La3Y6In9Bi2Te16 (P1), close pair by DFT-LDA (remark: doubtful: it includes the strain energy of another functional's geometry) => E<sub>int</sub> of the pair (< 0 for attraction) 0.237 eV
Nb9Pd25Ge2 (C2), far pair by HSE06 hybrid DFT (remark: doubtful: it includes the strain energy of another functional's geometry) => E<sub>int</sub> of the pair (< 0 for attraction) 1.008 eV
Ti8MoSi3C3 (P1), close pair by optPBE-vdW (remark: doubtful: it includes the strain energy of another functional's geometry) => E<sub>int</sub> of the pair (< 0 for attraction) 0.029 eV
C<sub>6</sub>Hf<sub>2</sub>NbTa<sub>5</sub> (R3m, #160), dopants far apart by PET-OMAD-S (machine-learned potential) => E<sub>int</sub> of the pair (< 0 for attraction) 0.017 eV
PPb<sub>6</sub>SnTe<sub>6</sub> (P1, #1), dopants far apart by GFN1-xTB (tight binding) (remark: doubtful) => E<sub>int</sub> of the pair (< 0 for attraction) 0.813 eV
In7GeN6As2 (P1), close pair by DFT (PBEsol) (remark: doubtful) => E<sub>int</sub> of the pair (< 0 for attraction) -0.152 eV
Ge<sub>23</sub>Se (P1, #1), mid pair by HSE06 hybrid DFT (remark: doubtful: it includes the strain energy of another functional's geometry) => E<sub>int</sub> of the pair (< 0 for attraction) -0.802 eV
N<sub>8</sub>PbY<sub>7</sub> (P4/mmm, #123), dopants far apart by PET-OMat-S (machine-learned potential) => E<sub>int</sub> of the pair (< 0 for attraction) -0.297 eV
C<sub>8</sub>Mg<sub>7</sub>N<sub>16</sub>Y (C2/m, #12), mid pair by DFT (PBEsol) (remark: doubtful) => E<sub>int</sub> of the pair (< 0 for attraction) -1.655 eV
Ga5SnP2As2Sb2 (Cm), middle pair by MACE-MPA-0 (machine-learned potential) => E<sub>int</sub> of the pair (< 0 for attraction) -0.051 eV
Al<sub>2</sub>Mg<sub>4</sub>N<sub>7</sub>SeTa<sub>2</sub> (Cm, #8), small pair separation by DFT (PBEsol) => E<sub>int</sub> of the pair (< 0 for attraction) 0.162 eV
AlIn8As9 (Cm), close pair by WC (remark: doubtful: it includes the strain energy of another functional's geometry) => E<sub>int</sub> of the pair (< 0 for attraction) -0.011 eV